Q: What does r2SCAN+rVV10 give for (2,4-dimethylpentadienyl)(ethylcyclopentadienyl)ruthenium adsorbed on a full inhibitor layer of acetic acid (bound by AcOH → C2H3O2* + ½ H2; 6.7 per nm²) on clean Cu(111) surface (supercell area of 1.48 nm²)?
A: The shortest distance from the molecule's C to an inhibitor's H is 2.70 Å, the height of the precursor's Ru above the undisturbed layer's top heavy atom is 4.6 Å and the net Bader charge of the adsorbed molecule is 0.01 e.

Q: What does r2SCAN+rVV10 give for W(CO)6 adsorbed on a full inhibitor layer of (dimethylamino)trimethylsilane (bound by SiMe3(NMe2) → SiC5H14N* + ½ H2; 2.0 per nm²) on clean W(110) surface (supercell area of 1.48 nm²)?
A: The shortest distance from the molecule's C to an inhibitor's H is 2.64 Å, the height of the precursor's W above the undisturbed layer's top heavy atom is 2.2 Å and the net Bader charge of the adsorbed molecule is -0.09 e.

Q: What does r2SCAN+rVV10 give for bis(ethylcyclopentadienyl)ruthenium adsorbed on a full inhibitor layer of aniline (bound by aniline + OH* → C6H6N* + H2O; 4.9 per nm²) on (0001)-oriented wurtzite ZnO with a hydroxyl-terminated surface carrying 5.6 bridged OH groups/nm² (supercell area of 1.44 nm²) (remark: the polar slab has an unscreened field)?
A: The shortest distance from the molecule's C to an inhibitor's H is 2.59 Å, the height of the precursor's Ru above the undisturbed layer's top heavy atom is 2.8 Å and the net Bader charge of the adsorbed molecule is 0.00 e.

Q: What does r2SCAN+rVV10 give for bis(ethylcyclopentadienyl)ruthenium adsorbed on a full inhibitor layer of (dimethylamino)dimethyl(octyl)silane (bound by SiMe2(nOct)(NMe2) → SiC12H28N* + ½ H2; 1.1 per nm²) on clean TiN(100) (supercell area of 1.78 nm²) (remark: its electronic state is in doubt)?
A: The shortest distance from the molecule's C to an inhibitor's H is 2.50 Å, the height of the precursor's Ru above the undisturbed layer's top heavy atom is 1.7 Å and the net Bader charge of the adsorbed molecule is 0.02 e.